Computed values

When a bilayer of boron phosphide on WSSe (Se-W-S from the bottom) sliding from AbA Ba to AbA Cb stacking (sites labeled bottom to top, uppercase for anions and lowercase for cations, strained to the same lattice parameter) is calculated with DFT-LDA (remark: not checked against measurements), the peak interlayer shear stress (out of AbA Cb stacking) is 642 MPa.
We ran r²SCAN+rVV10 on a parallel GaS homobilayer undergoing a sliding-induced stacking transition from AbbA BccB to AbbA CaaC (compressed along the stacking direction at 2 GPa, stacking written bottom first, anions in caps) (remark: not checked against measurements; the shear stress is rough) and found that its maximum lateral force per unit area during interlayer sliding is 613 MPa.
We ran DFT-LDA on a ZrSSe (Se-Zr-S from the bottom) on ZrS2 bilayer sliding from AbC AcB to AbC BaC stacking (sites labeled bottom to top, uppercase for anions and lowercase for cations, strained to the same lattice parameter) (remark: not checked against measurements) and found that its τ_max for interlayer sliding out of AbC AcB stacking is 271 MPa.